Simulation summary

DD-r2SCAN run on corundum (aluminium oxide), sulfur-on-oxygen substitution (SO), spin-polarized, total moment 1 μB at charge state +3 and 0 μB at charge state +2, not the lowest-energy structure but a metastable one at charge state +3 (remark: one charge is never the lowest (negative U); such barriers missed their lab check, and real ones can be far lower) finished: classical hole capture barrier at charge +2 from the configuration coordinate diagram = 0.00 eV, hole capture barrier from Marcus theory (initial charge state +2) = 0.02 eV
r2SCAN with semicore states run on amorphous InGaZnO4 of low density (5.24 g/cm³), O atom (bonded to 2 In, 1 Ga and 1 Zn at 2.03 to 2.29 Å), defect-free, quenched sample 5 (remark: such values missed their lab check; a learned potential made the glass) finished: ¹⁷O quadrupolar coupling constant C_Q = -1.85 MHz
RPBE on rescaled rev-vdW-DF2 geometries run on In in place of one Ni atom 4.2 Å below the Al/Ni-terminated NiAl(110) surface (remark: the same calculation in rev-vdW-DF2 missed its lab check on pure metals) finished: energy to replace one nickel atom with indium, referred to gaseous InH3 less 3/2 H2 and to ferromagnetic solid nickel = 1.49 eV
ωB97M-V//ωB97X-D3(BJ) run on intermediate of the gas-phase ligand exchange Ni(CH2CHCH2)Cp + AlH3 → NiHCp + AlH2(CH2CHCH2), singlet, with both the reactant and the product bonds (remark: not checked against measurements) finished: 298 K enthalpy referenced to the isolated reactants = -89.1 kJ mol⁻¹
HSE06 + a hydrogenic model with r2SCAN's band mass run on alpha-SnO in P4/nmm, Cl on O's site (remark: an unsure finite-size correction; this method missed its lab check) finished: transition level ε(1+/0) measured from the VBM = 0.33 eV, transition level ε(1+/0) measured down from the CBM = 0.01 eV
HSE06-D3//r2SCAN+rVV10 run on MeOH adsorbed on fluorinated rutile SnO2(110), with 4.7 terminal F and 4.7 bridging F per nm², associative (non-dissociative) adsorption at 0.78 nm⁻² (remark: not checked against measurements; depends on the slab's thickness) finished: energy of adsorption, negative when adsorption is favorable = -0.72 eV
ωB97M-V/SMD//B3LYP-D4 with no outer waters run on reaction [Ga(H2O)6]³⁺ + CH4N2S ⇌ [Ga(CH4N2S)(H2O)5]³⁺ + H2O in aqueous solution, ligand, in any protonation state: thiourea (remark: this method missed its lab check; the method's mean absolute error on like measurements is 8.1 log units) finished: log10 of the association constant at 25 °C = -1.0, ΔG°_rxn(25 °C) = 5.7 kJ mol⁻¹
r2SCAN on HSE06 geometries run on c-elemental silicon, substitutional gold impurity complexed with hydrogen at an interstitial site (Au_Si–H_i), charge +1, spin 1/2, about C1 symmetry, nucleus: Si with 3 Si at 2.33 to 2.36 Å and 1 Au at 2.49 Å, with the most spin (remark: the isotropic part lacks core polarization) finished: ²⁹Si Fermi contact term = -105 MHz, silicon-29 dipolar hyperfine coupling constant (A∥ − A_iso)/2 = -30.2 MHz
rev-vdW-DF2 run on CCC* → C2* + C* on Mo(110) (remark: this method missed its lab check) finished: barrier height from the adsorbed reactant to the transition state = 0.87 eV
r2SCAN run on β-Ga2O3 in C2/m, interstitial N finished: shortest N–O bond length, q = +3 = 1.21 Å, shortest N–O bond length, q = +2 = 1.18 Å, shortest N–O bond length, q = +1 = 1.24 Å, shortest N–O bond length, q = 0 = 1.34 Å, shortest N–O bond length, q = -1 = 1.48 Å
r2SCAN run on V substituted at the Ti position in non-crystalline Ti42C17N41, unweighted average over sites (remark: not checked against measurements; a learned potential made the glass) finished: ΔE_sub, reference: bulk V, bulk Ti = 1.11 eV
RPBE//r2SCAN+rVV10 run on 4H-SiC (000-1) surface with the remaining sites H-covered, reaction SiH2(g) + CH3* → CH2(SiH3)* (insertion in a surface bond) at a surface C atom, neighbouring C capped by H, 0.98 nm² simulation cell (remark: not checked against measurements; a structure isn't fully relaxed) finished: energy of the transition state above the separated reactants = 0.69 eV
PBEsol run on Ir3 supported on trimethylsilylated α-cristobalite SiO2(101) with OSiMe3 and OH surface densities of 2.4 and 2.4 nm⁻², respectively, adsorbed without reacting with the surface (remark: the same calculation in r2SCAN+rVV10 missed its lab check; may include a change of the surface itself; an atom lies within the surface; rests on an intact structure that is metastable against reacting with the surface) finished: energy of the heaped or upright form less the flat-lying form = 0.71 eV
r2SCAN+rVV10//rev-vdW-DF2 run on Al(acac)Cl2 adsorbed on Al/Co-terminated CoAl(110), acac: acetylacetonate (remark: the same calculation in rev-vdW-DF2 missed its lab check on binding energies; the slab's lower magnetic state isn't used) finished: harmonic-oscillator adsorption free energy at 10 Pa, 200 °C = -0.96 eV, harmonic-oscillator adsorption free energy at 10 Pa, 300 °C = -0.64 eV, harmonic-oscillator adsorption free energy at 10 Pa, 400 °C = -0.31 eV
RPBE ΔSCF on r2SCAN+rVV10 geometries run on gaseous bis(1-dimethylamino-2-methyl-2-propoxo)germanium (Ge(dmamp)2), C atom (bonded to 3 H and C; the higher in binding energy of 2 such; one of 2 alike), isolated, in vacuum finished: vacuum-referenced C 1s core-level binding energy calibrated against one experimental peak = 289.85 eV, EB(C 1s) − EB(C 1s of C bonded to 4 H in gas-phase CH4) = -0.99 eV
DD-PBE0 on HSE06 geometries run on monoclinic ZrO2 in P21/c, N on O's site next to interstitial H, charge -1, spin 1/2, on the O site with 3 Zr at a mean 2.09 Å, about C1 symmetry, nucleus: Zr with 7 O at 2.05 to 2.30 Å, 5.77 Å from the atom with the most spin (remark: not checked against measurements; this charge is never the stable one) finished: quadrupole interaction constant eQV_zz/h for zirconium-91 = -24.9 MHz
r2SCAN+rVV10 run on ZrF4(100) in the β phase, ligand transfer F* + Hacac → acac* + HF, which hands acac to a top Zr atom (originally bonded to 6 F), periodic surface cell, 1.54 nm² in area finished: bond distance of the new O–Zr bond in the final state = 2.12 Å
optB88-vdW//rev-vdW-DF2 run on CCCO adsorbed on Cu(111) (remark: the same calculation in rev-vdW-DF2 missed its lab check) finished: E_f [CH4(g)/H2O(g)/H2(g) reference] = 6.26 eV
RPBE//rev-vdW-DF2 run on reaction MoO2Br2* + Si* → MoO2Br* + SiBr* on Si-terminated tetragonal MoSi2(112) precovered with 12.1 O per nm², slab area 1.24 × 10⁻¹⁴ cm² per cell (remark: the surface itself rearranges; the layer has a lower arrangement that the search missed; the barrier may be too high, as the path starts above the reactants' lowest state; the saddle has no imaginary mode on a rigid slab; the layer rearranges into a higher form than its reference, and a lower one may exist; may include a further rebuilding of the surface) finished: reverse barrier height, Eb,rev, from products at infinite separation on the surface = 3.32 eV
transition-state theory on optB88-vdW//r2SCAN+rVV10 run on clean C54-TiSi2(001) surface, MoO2Cl2 adsorbed on a full inhibitor layer of butanethiol (bound by BuSH → C4H9S* + H*; 5.1 per nm²), less one molecule per cell,, 1.57 nm² of surface per supercell (remark: not checked against measurements; the slab has a lower form; with estimated vibrations) finished: Arrhenius desorption activation energy of the intact molecule at 400 °C = 1.85 eV, common logarithm of k_des in s⁻¹ for the molecularly adsorbed species leaving intact at 250 °C = 0.1, common logarithm of k_des in s⁻¹ for the molecularly adsorbed species leaving intact at 400 °C = 4.1, common logarithm of k_des in s⁻¹ for the molecularly adsorbed species leaving intact at 550 °C = 6.6
TASK run on H atom in an interstitial position near the boundary between orthorhombic Hf0.5Zr0.5O2(100) and amorphous SiO2, 4.0 Å into the orthorhombic Hf0.5Zr0.5O2 from interface 2, bonded to 1 O at charge +1, bonded to 2 Hf + 1 Zr at charge -1 (remark: one site in one model; a metastable level in HSE06; the H stays a proton, with its electrons on the stack's own atoms; the same calculation in HSE06 missed its lab check) finished: Et − EV (+1/0, o-Hf0.5Zr0.5O2) = 4.66 eV, Et − EV (0/-1, o-Hf0.5Zr0.5O2) = 2.43 eV
transition-state theory on optB88-vdW//r2SCAN+rVV10 run on TiN(100) (clean surface), reaction [C6H5S]* + Ru(tmm)(CO)3 → [C6H5S]Ru(tmm)(CO)2* + CO (Ru(tmm)(CO)3 = tricarbonyl(trimethylenemethane)ruthenium) at a full inhibitor layer of benzenethiol (bound by PhSH → C6H5S* + ½ H2; 2.8 per nm²), less one molecule per cell,, in-plane cell area 1.78 nm², pressure of the gas 10 Pa (remark: not checked against measurements; an unconfirmed saddle; its electronic state is in doubt; with estimated vibrations) finished: log10 of the forward rate constant from the adsorbed state (s⁻¹) at 250 °C = -2.5
RPBE//r2SCAN+rVV10 run on gaseous AlF(C2H5)2 (remark: only r2SCAN+rVV10 has a lab check's verdict) finished: dimerisation energy per dimer formed, with bound dimers negative = -1.28 eV
HSE06 on r2SCAN geometries run on amorphous In-Ga-Zn oxide (In:Ga:Zn = 4:2:3), Ga atom (bonded to 4 O; 3.16 Å from the defect) at an O vacancy holding one H (charge +1; as H on metal; the missing O was bonded to 1 In, 1 Ga and 1 Zn; nearest metals Ga at 2.0 Å, Zn at 2.0 Å, In at 2.2 Å, In at 3.2 Å and In at 3.3 Å) (remark: such values missed their lab check; a learned potential made the glass; includes a lasting rearrangement of the glass) finished: nuclear quadrupole coupling constant C_Q of ⁷¹Ga = -6.2 MHz